Q: What does PBE0-D3(BJ) give for the gas-phase reaction As(nPr)Cl2 → AsCl2 + nPr?
A: The bond strength as the dissociation enthalpy at T = 298 K is 248.7 kJ mol⁻¹ and the reaction entropy ΔS_r (298 K, 1 bar) is 195 J/(mol K).